First-principles data

An H atom (of a hydroxyl; nearest O at 0.968 and 2.73 Å; its O has Zn at 1.97 Å (which has 4 O), In at 2.16 Å (3 O), In at 2.55 Å (6 O)) at interstitial H (charge -1; as a hydroxyl; nearest metals Zn at 2.4 Å, In at 2.6 Å, In at 3.0 Å, Ga at 3.2 Å and Ga at 3.2 Å) in InGaZnO4 in a low-density amorphous state at 5.24 g/cm³ was studied in r²SCAN (remark: such values missed their lab check, which had only other elements; a learned potential made the glass; metals trap two of the electrons, and in HSE06 such forms are almost never as stable as charge +1; includes a lasting rearrangement of the glass), where its C_Q(²H) equals 0.295 MHz and its asymmetry parameter of the nuclear quadrupole interaction equals 0.03.